WC predicts that hexagonal Ni₆Ge₂P (P6̄2m, #189) ((0001) in-plane biaxial strain of +2%, no out-of-plane cell relaxation) has a density of states within about 0.2 eV of the Fermi level of 0.235 states/eV per atom.

RPBE predicts that tetragonal MoTiN₂ (P4/mmm, #123) has a density of states within about 0.2 eV of the Fermi level of 0.574 states/eV per atom and a mean Fermi velocity of 5.422 10⁵ m/s.

GGA-PBE gives monoclinic Al₂Au₂ScK (Cm, #8) (keeping the KEuAu₂Al₂ lattice) a density of states within about 0.2 eV of the Fermi level of 0.623 states/eV per atom.

GGA-PBE predicts that tetragonal CuPt (P4/mmm, #123) (P = 6 GPa) has a density of states within about 0.2 eV of the Fermi level of 0.870 states/eV per atom and a mean Fermi velocity of 4.080 10⁵ m/s.

vdW-DF-cx gives orthorhombic ZnGeN₂ (Ima2, #46) (P = 20 GPa) a density of states within about 0.2 eV of the Fermi level of 0.071 states/eV per atom.

PBE+D3(BJ) gives monoclinic BiBaO₃ (C2/m, #12) a density of states within about 0.2 eV of the Fermi level of 0.041 states/eV per atom.

RPBE predicts that MgBi (P-6m2) (+2% biaxial strain in the (0001) plane) has a density of states within about 0.2 eV of the Fermi level of 0.526 states/eV per atom and a mean Fermi velocity of 9.745 10⁵ m/s.

revPBE gives orthorhombic CrMgPBr (Pmm2, #25) (shear strain of +4.5% between the [010] and [001] directions) a density of states within about 0.2 eV of the Fermi level of 0.405 states/eV per atom, a mean Fermi velocity of 2.741 10⁵ m/s, a spin polarisation near the Fermi level of 100 % and a largest spin moment on one atom of 3.334 μB.